Simulation summary

Q: What does phonons alone in r²SCAN, at 300 K give for hexagonal B8GeHf3Ti2 (P-6m2, hexagonal)?
A: The r2SCAN electron mean free path at 300 K is 15.0 nm.